Calculated properties

According to r2SCAN+rVV10, against HSE06's band edges, an I-on-S substitution in tungstenite (WS2) in P63/mmc, No. 194 has a defect's donor level, below the conduction-band bottom of 0.41 eV, a defect's acceptor level, above the valence-band top of 1.48 eV and a defect's deepest level, from the nearer band edge of 0.41 eV. At the r2SCAN+rVV10, against HSE06's band edges level, As in an interstitial position in ordered Mg0.25Cd0.25Zn0.5Se in I-42m, No. 121 shows a defect's donor level, below the conduction-band bottom of 1.34 eV, a defect's acceptor level, above the valence-band top of 1.66 eV and a defect's deepest level, from the nearer band edge of 1.10 eV. According to r2SCAN, against HSE06's band edges, H in an interstitial position in w-AlN has a defect's donor level, below the conduction-band bottom of 2.40 eV, a defect's acceptor level, above the valence-band top of 3.20 eV, a defect's deepest level, from the nearer band edge of 2.40 eV and a formation energy of interstitial H⁺ at the valence-band top, from H2 gas of -0.18 eV. At the r2SCAN+rVV10, against HSE06's band edges level, interstitial B in Mg3CdTe4 in P-43m shows a defect's donor level, below the conduction-band bottom of 1.28 eV, a defect's acceptor level, above the valence-band top of 2.13 eV and a defect's deepest level, from the nearer band edge of 1.28 eV. According to r2SCAN, against HSE06's band edges, Cu in an interstitial position in Al2SnO5 (aluminum tin oxide) in Cmcm, No. 63 has a defect's donor level, below the conduction-band bottom of 0.54 eV, a defect's deepest level, from the nearer band edge of 2.41 eV and a defect's acceptor level, above the valence-band top of 4.56 eV. At the a hydrogen-like model (on r2SCAN's band mass) level, interstitial Cu in BaSr2O3 in P-3m1 (remark: a hydrogen-like estimate) shows a defect's donor level, below the conduction-band bottom of 0.01 eV. According to r2SCAN, against HSE06's band edges, Co on Ga's site in Sc3Ga5O12 in Ia-3d has a defect's donor level, below the conduction-band bottom of 3.75 eV, a defect's acceptor level, above the valence-band top of 3.49 eV and a defect's deepest level, from the nearer band edge of 1.96 eV. At the r2SCAN, against HSE06's band edges level, interstitial Ni in CeNBr in P4/nmm (remark: relaxed again to a c axis 13% longer than its try's) shows a defect's donor level, below the conduction-band bottom of 0.36 eV and a defect's deepest level, from the nearer band edge of 1.02 eV. According to r2SCAN, against HSE06's band edges, V on Sc's site in ScGaO3 in P63cm has a defect's donor level, below the conduction-band bottom of 2.20 eV, a defect's acceptor level, above the valence-band top of 4.42 eV and a defect's deepest level, from the nearer band edge of 2.20 eV. According to r2SCAN, against HSE06's band edges, C in an interstitial position in In2Si2O7 in C2/m, No. 12 has a defect's donor level, below the conduction-band bottom of 1.78 eV, a defect's acceptor level, above the valence-band top of 4.16 eV and a defect's deepest level, from the nearer band edge of 1.78 eV. At the a hydrogen-like model (on r2SCAN's band mass) level, a Mo-on-Ta substitution in ZrTaN3 (zirconium tantalum nitride) in Pnma, No. 62 (remark: a hydrogen-like estimate) shows a defect's donor level, below the conduction-band bottom of 0.03 eV and a defect's deepest level, from the nearer band edge of 0.03 eV. At the r2SCAN, against HSE06's band edges level, an O vacancy defect in NdIO5 in C2/c, No. 15 (remark: 4f levels left out) shows a defect's donor level, below the conduction-band bottom of 1.99 eV and a defect's deepest level, from the nearer band edge of 1.07 eV. At the r2SCAN, against HSE06's band edges level, Cu in an interstitial position in K2NiF4-type Ca2SiO4 shows a defect's donor level, below the conduction-band bottom of 0.70 eV, a defect's deepest level, from the nearer band edge of 1.11 eV and a defect's acceptor level, above the valence-band top of 5.43 eV. At the a hydrogen-like model (on r2SCAN's band mass) level, Cu in an interstitial position in ordered Mg0.5Hg0.5SiP2 in I-4, No. 82 (remark: a hydrogen-like estimate) shows a defect's donor level, below the conduction-band bottom of 0.03 eV and a defect's deepest level, from the nearer band edge of 0.03 eV. According to r2SCAN, against HSE06's band edges, Cu on Al's site in Al2CS in I-42d has a defect's donor level, below the conduction-band bottom of 2.03 eV, a defect's acceptor level, above the valence-band top of 1.37 eV, a defect's deepest level, from the nearer band edge of 1.15 eV, a peak of the defect's emission of 1.12 eV and a defect's classical barrier to capture of 1.22 eV. At the r2SCAN+rVV10, against HSE06's band edges level, N in an interstitial position in cristobalite-like GeSe2 in I-42d, No. 122 shows a defect's donor level, below the conduction-band bottom of 1.55 eV, a defect's acceptor level, above the valence-band top of 1.32 eV and a defect's deepest level, from the nearer band edge of 1.05 eV. At the r2SCAN, against HSE06's band edges level, a Co-on-Ge substitution in GaGeO3 in P-31m, No. 162 shows a defect's donor level, below the conduction-band bottom of 2.77 eV, a defect's acceptor level, above the valence-band top of 1.85 eV, a defect's deepest level, from the nearer band edge of 1.85 eV, a peak of the defect's emission of 1.27 eV and a defect's classical barrier to capture of 0.50 eV. At the r2SCAN, against HSE06's band edges level, As on Se's site in MgZn3Se4 in I-42m shows a defect's donor level, below the conduction-band bottom of 2.53 eV, a defect's acceptor level, above the valence-band top of 0.96 eV and a defect's deepest level, from the nearer band edge of 0.96 eV. According to r2SCAN, against HSE06's band edges, Hf on V's site in Zn4V2O9 in P21 has a defect's donor level, below the conduction-band bottom of 3.09 eV, a defect's acceptor level, above the valence-band top of 0.93 eV and a defect's deepest level, from the nearer band edge of 0.93 eV. At the a hydrogen-like model (on r2SCAN's band mass) level, interstitial Li in MgSiO3 in Pbcn (remark: a hydrogen-like estimate) shows a defect's donor level, below the conduction-band bottom of 0.14 eV and a defect's deepest level, from the nearer band edge of 0.14 eV. At the r2SCAN, against HSE06's band edges level, a vanadium-on-Bi substitution in orthorhombic Bi2SiO5 in Cmc21, No. 36 shows a defect's donor level, below the conduction-band bottom of 1.82 eV, a defect's acceptor level, above the valence-band top of 3.21 eV and a defect's deepest level, from the nearer band edge of 1.95 eV. At the r2SCAN+rVV10, against HSE06's band edges level, a Sb-on-Si substitution in AgCuCdSiTe4 in I-4, No. 82 shows a defect's donor level, below the conduction-band bottom of 0.63 eV, a defect's acceptor level, above the valence-band top of 0.99 eV and a defect's deepest level, from the nearer band edge of 0.54 eV. At the r2SCAN, against HSE06's band edges level, an Ir-on-Ge substitution in α-Ga4GeO8 in C2/m, No. 12 shows a defect's donor level, below the conduction-band bottom of 2.18 eV, a defect's acceptor level, above the valence-band top of 3.58 eV and a defect's deepest level, from the nearer band edge of 2.07 eV. At the r2SCAN+rVV10, against HSE06's band edges level, a Sn-on-Sb substitution in SbAsS3 in Pnma, No. 62 shows a defect's donor level, below the conduction-band bottom of 1.33 eV, a defect's acceptor level, above the valence-band top of 0.57 eV and a defect's deepest level, from the nearer band edge of 0.57 eV. At the a hydrogen-like model (on r2SCAN's band mass) level, Ag in an interstitial position in MgSiAsP in I212121, No. 24 (remark: a hydrogen-like estimate) shows a defect's donor level, below the conduction-band bottom of 0.04 eV and a defect's deepest level, from the nearer band edge of 0.04 eV. At the r2SCAN+rVV10, against HSE06's band edges level, Si in an interstitial position in In2AlSb3 (indium aluminum antimonide) in I-4m2, No. 119 shows a defect's donor level, below the conduction-band bottom of 0.26 eV, a defect's acceptor level, above the valence-band top of 0.68 eV and a defect's deepest level, from the nearer band edge of 0.44 eV. According to r2SCAN, against HSE06's band edges, Pt in an interstitial position in Fe3Al2Si3 (iron aluminum silicide) in P-1, No. 2 has a defect's donor level, below the conduction-band bottom of 0.68 eV and a defect's deepest level, from the nearer band edge of 0.32 eV. At the a hydrogen-like model (on r2SCAN's band mass) level, Ca in an interstitial position in Ga4SiO8 in C2/m, No. 12 (remark: a hydrogen-like estimate) shows a defect's donor level, below the conduction-band bottom of 0.04 eV and a defect's deepest level, from the nearer band edge of 0.16 eV. At the r2SCAN, against HSE06's band edges level, Na in an interstitial position in ordered Mg0.75Hg0.25S in P-43m, No. 215 shows a defect's donor level, below the conduction-band bottom of 0.30 eV, a defect's acceptor level, above the valence-band top of 2.82 eV and a defect's deepest level, from the nearer band edge of 0.30 eV. At the r2SCAN, against HSE06's band edges level, Bi on Sn's site in Be2SnGeAs4 in I-4 shows a defect's donor level, below the conduction-band bottom of 0.73 eV, a defect's acceptor level, above the valence-band top of 1.02 eV and a defect's deepest level, from the nearer band edge of 0.58 eV. According to r2SCAN, against HSE06's band edges, Mn on Ge's site in HfGeO4 in I41/a has a defect's donor level, below the conduction-band bottom of 4.64 eV, a defect's acceptor level, above the valence-band top of 2.78 eV, a defect's deepest level, from the nearer band edge of 2.78 eV, a peak of the defect's emission of 2.17 eV and a defect's classical barrier to capture of 0.94 eV. At the r2SCAN, against HSE06's band edges level, interstitial Fe in Cu2CdSiSe4 in Pmn21 shows a defect's donor level, below the conduction-band bottom of 0.15 eV and a defect's deepest level, from the nearer band edge of 0.36 eV.